At the r²SCAN+rVV10 level, a (0 0 1)-oriented surface of AsCu3F6O2 (space group C2/m) (F-terminated, with 2 F beneath) shows an E_vac − EF of 7.56 eV.

According to DFT (r2SCAN), the (10-11) surface of ZrNbC2 (space group R-3m) (ending in C over Nb) has an E_vac − EF of 5.41 eV.

At the DFT (r2SCAN) level, a (0001)-oriented surface of AgSb3Zr5 (space group P63/mcm) (terminated by half a layer of Zr2Ag, with Zr3Sb3 beneath) shows an E_vac − EF of 3.24 eV.

According to DFT (r2SCAN), a (1 1 1)-oriented surface of C15 Co2Y (Co-terminated, with Y beneath) has an E_vac − EF of 3.02 eV.

According to DFT (r2SCAN), a (1 1 0)-oriented surface of Co3Ni (space group Pm-3m) (CoNi-terminated, with 2 Co beneath) has an E_vac − EF of 4.33 eV.

At the DFT (r2SCAN) level, a (1 1 2)-oriented surface of Al3CuPr (space group I4mm) (Cu-terminated, with PrAl2 beneath) shows an E_vac − EF of 3.83 eV.

At the DFT (r2SCAN) level, a (1 0 1)-oriented surface of Ca10FSi6 (space group I-42m) (terminated by half a layer of SiF, with Ca beneath) shows an E_vac − EF of 3.18 eV.

According to DFT (r2SCAN), a (1 0 0)-oriented surface of RuSnTe (space group P21/c) (Te-terminated, with Ru beneath) has an E_vac − EF of 4.97 eV.

At the DFT (r2SCAN) level, the (112) surface of CaNiIn4 (space group Cmcm) (ending in In over Ni) shows an E_vac − EF of 3.92 eV.

According to DFT (r2SCAN), a (0001)-oriented surface of zeta′-Ag2Ga (Ag3Ga-terminated, with Ag3Ga2 beneath) has an E_vac − EF of 4.03 eV.

At the DFT (r2SCAN) level, a (1 1 0)-oriented surface of CsCl-type ruthenium monosilicide (space group Pm-3m) (RuSi-terminated, with RuSi beneath) shows an E_vac − EF of 4.97 eV.

At the DFT (r2SCAN) level, a (01-12)-oriented surface of C3NSc8 (space group R-3m) (Sc4CN-terminated, with Sc4C2 beneath) shows an E_vac − EF of 2.89 eV.

According to DFT (r2SCAN), a (0 1 1)-oriented surface of CaGaIr2La (space group Imm2) (Ir-terminated, with La beneath) has an E_vac − EF of 3.10 eV.

According to DFT (r2SCAN), a (1 1 0)-oriented surface of Co4CuGaS8 (space group F-43m) (terminated by half a layer of S, with 2 Co beneath) has an E_vac − EF of 5.28 eV.

According to DFT (r2SCAN), a (10-11)-oriented surface of Fe6Si (space group R-3m) (terminated by half a layer of Fe, with Fe, Fe, Fe, Fe and Si beneath) has an E_vac − EF of 4.02 eV.

According to DFT (r2SCAN), a (1 1 0)-oriented surface of B2CoIr5Mg2 (space group P4/mbm) (terminated by half a layer of Co, with MgIr2 beneath) has an E_vac − EF of 4.51 eV.